DFT results

DFT-r2SCAN predicts that the orthorhombic BaCrN₂(010) surface in Cmce has a surface energy σ of 0.50 J m-2.

r²SCAN+rVV10 predicts that the orthorhombic CsLuSe₃Zn(011) surface in Cmcm has a surface energy σ of 0.51 J m-2.

DFT-r2SCAN predicts that the rhombohedral I₆TiV(101̄4) surface in R3 (remark: may be polar) has a surface energy σ of 0.13 J m-2.

DFT-r2SCAN gives the orthorhombic magnesium disulfate(100) surface in P2₁2₁2₁ a surface energy σ of 0.18 J m-2.

DFT-r2SCAN predicts that the (221) surface of Li2CuSn in Fm-3m has a surface energy σ of 0.57 J m-2.

DFT-r2SCAN predicts that the tetragonal BST 50/50(001) surface in I4mm has a surface energy σ of 1.15 J m-2.

DFT-r2SCAN gives the (111) surface of W3I7 in P21/c a surface energy σ of 0.10 J m-2.

r²SCAN+U+rVV10 predicts that the cubic barium nickel tungstate(111) surface in Fm3̄m (remark: may be polar) has a surface energy σ of 1.94 J m-2.

DFT-r2SCAN gives the cubic potassium tetrathioantimonate(310) surface in I4̄3m (remark: perhaps lowered by a distortion) a surface energy σ of 0.40 J m-2.

DFT-r2SCAN gives the tetragonal F₆Rb₃Y(211) surface in I4/mmm (remark: perhaps lowered by a distortion) a surface energy σ of 0.10 J m-2.

DFT-r2SCAN gives the (221) surface of Fe13Ge3 in Pm-3m a surface energy σ of 2.11 J m-2.

DFT-r2SCAN gives the monoclinic CN₅Ti₆(101̄) surface in C2/m a surface energy σ of 1.58 J m-2.